First-principles data

SevenNet-l3i5 (machine-learned potential) gives Cs<sub>2</sub>AgCl (P4/mmm) a softest optical mode frequency at q = 0 (negative if unstable) of 29.47 cm-1. GGA-PBEsol gives ordered TiPtGe<sub>0.5</sub>Si<sub>0.5</sub> (P-4m2) a softest optical mode frequency at q = 0 (negative if unstable) of 113.1 cm-1. GGA-PBEsol predicts that K<sub>2</sub>TeO<sub>3</sub> (P321) has a softest optical mode frequency at q = 0 (negative if unstable) of 63.61 cm-1, a mean high-frequency relative permittivity of 2.887, a n<sub>∞</sub> (orientational average) of 1.699 and a linear birefringence (e-ray index minus o-ray index) of -0.061. BEEF-vdW predicts that LiIrTe2 (P-3m1) has a softest optical mode frequency at q = 0 (negative if unstable) of 138.4 cm-1. r2SCAN+D3(BJ) gives CGa<sub>4</sub>Cl<sub>6</sub>O (R3m) a softest optical mode frequency at q = 0 (negative if unstable) of -63.45 cm-1. GGA-PBEsol gives SnSeTe (C2/m) (on the lattice of PtSeTe) a softest optical mode frequency at q = 0 (negative if unstable) of 39.24 cm-1. GGA-PBEsol predicts that PtNi (R-3m) ((11-20)-plane biaxial strain: -1%) has a softest optical mode frequency at q = 0 (negative if unstable) of 138.1 cm-1. LDA gives SbSeO (I4/mmm) a softest optical mode frequency at q = 0 (negative if unstable) of 21.56 cm-1. r²SCAN predicts that CaMgSeS (Amm2) (uniaxial [010] strain of -1.2%) has a softest optical mode frequency at q = 0 (negative if unstable) of -115.4 cm-1. PET-OMat-S+D3(BJ) (machine-learned potential) gives GaAl3SbAs3 (P3m1) a softest optical mode frequency at q = 0 (negative if unstable) of 43.50 cm-1. SevenNet-0 (machine-learned potential) predicts that ZnPt<sub>2</sub>In (Cmcm) has a softest optical mode frequency at q = 0 (negative if unstable) of 43.75 cm-1. r²SCAN predicts that AgPbTeF (P4/nmm) (at a pressure of 3 GPa) has a softest optical mode frequency at q = 0 (negative if unstable) of 42.39 cm-1, a mean high-frequency relative permittivity of 10.07 and a n<sub>∞</sub> (orientational average) of 3.173. HSE06 predicts that AgF₆Fr₂Ga (Fm-3m, No. 225) ((111) plane strained biaxially by +0.75%) has a softest optical mode frequency at q = 0 (negative if unstable) of 55.47 cm-1. r2SCAN+D3(BJ) gives C4S6 (P21/c) a softest optical mode frequency at q = 0 (negative if unstable) of 52.12 cm-1. PET-MAD-S 1.6 (machine-learned potential) predicts that CdSnPAs (I2<sub>1</sub>2<sub>1</sub>2<sub>1</sub>) has a softest optical mode frequency at q = 0 (negative if unstable) of 53.04 cm-1, a lattice thermal conductivity (κ<sub>xx</sub> + κ<sub>yy</sub> + κ<sub>zz</sub>)/3 at 300 K of 12.64 W/(m·K) and an average κ<sub>L</sub> at 300 K (isotopically pure) of 12.96 W/(m·K). PET-OMat-S (machine-learned potential) predicts that Cs<sub>2</sub>PbSb<sub>2</sub> (Ibam) has a softest optical mode frequency at q = 0 (negative if unstable) of 28.30 cm-1. GGA-PBEsol predicts that Ti4Cr (I4/m) has a softest optical mode frequency at q = 0 (negative if unstable) of 64.95 cm-1. HSE06 gives ordered ZnS<sub>0.5</sub>Te<sub>0.5</sub> (P3m1) (under uniaxial strain of +3% in the [11-20] direction, other dimensions fixed) a softest optical mode frequency at q = 0 (negative if unstable) of 37.80 cm-1. r²SCAN gives LuGaF6 (R-3) a softest optical mode frequency at q = 0 (negative if unstable) of 99.48 cm-1, a mean high-frequency relative permittivity of 2.109, a n<sub>∞</sub> (orientational average) of 1.452 and a linear birefringence (e-ray index minus o-ray index) of 0.008. PET-OMat-S+D3(BJ) (machine-learned potential) gives Ba<sub>2</sub>HfPdO<sub>6</sub> (Fm-3m) a softest optical mode frequency at q = 0 (negative if unstable) of 117.8 cm-1, a lattice thermal conductivity (κ<sub>xx</sub> + κ<sub>yy</sub> + κ<sub>zz</sub>)/3 at 300 K of 6.642 W/(m·K) and an average κ<sub>L</sub> at 300 K (isotopically pure) of 6.682 W/(m·K). HSE06 predicts that La<sub>2</sub>CoGe (R3m) has a softest optical mode frequency at q = 0 (negative if unstable) of 71.92 cm-1. PET-MAD-S 1.6 (machine-learned potential) gives CdZn<sub>2</sub>S<sub>2</sub>Se (C222) ((001)-plane biaxial strain: +1.5%) a softest optical mode frequency at q = 0 (negative if unstable) of 37.36 cm-1. GGA-PBEsol gives BaZnO<sub>2</sub> (Cmcm) (at a pressure of 8 GPa) (remark: doubtful: differences from other cells or methods may come from unequal k-meshes, smearings or other settings) a softest optical mode frequency at q = 0 (negative if unstable) of 31.48 cm-1. PET-MAD-S 1.6 (machine-learned potential) gives ZnAl<sub>2</sub>SnN<sub>4</sub> (I-42m) a softest optical mode frequency at q = 0 (negative if unstable) of 176.8 cm-1.